Computed values

TaCo5 in Cmmm was studied in r2SCAN, where its plasma frequency equals 3.92 eV, its r.m.s. Fermi speed equals 3.49 ×10⁵ m/s, its ρλ equals 12.9 ×10⁻¹⁶ Ω m², its minimum plasma energy ħω_p equals 2.82 eV, its maximum plasma frequency equals 4.62 eV and its ρλ product along the best axis equals 9.67 ×10⁻¹⁶ Ω m².
La₂CuIn in Fm-3m was studied in r2SCAN, where its plasma frequency equals 2.62 eV, its r.m.s. Fermi speed equals 2.96 ×10⁵ m/s, its ρλ equals 25.9 ×10⁻¹⁶ Ω m² and its current spin polarisation P equals -9 %.